First-principles data

According to r2SCAN+rVV10, Nb2NiS6 (space group C2/m) has an elastic constant (C46) of -3.7 GPa.
At the r2SCAN level, orthorhombic Cu3Pt2Y (space group Imm2, No. 44) shows a reflectance (450 nm) of 55 %, a reflectance (550 nm) of 59 %, a reflectance (633 nm) of 59 % and a reflectance (650 nm) of 58 %.